Simulation summary

* H interstitial near the 4H-SiC(11-20)/nitrided SiO2 interface, depth of 2.1 Å in amorphous SiO2 from interface 1, 1 N neighbor(s) in charge state +1, 1 Si neighbor(s) in charge state -1: hybrid DFT (HSE06) (remark: one site in one model; shallow levels aren't counted; its depth differs with its charge) stable charge with the Fermi level at the VBM of 4H-SiC 1 e, stable charge with the Fermi level at the CBM of 4H-SiC -1 e